Simulation summary

r2SCAN meta-GGA gives the superlattice intrinsic stacking fault on (1 1 1) with displacement vector 1/3[-1 -1 2] in L12 Al3Li (remark: not checked against measurements) a stacking fault energy of 0.111 J/m².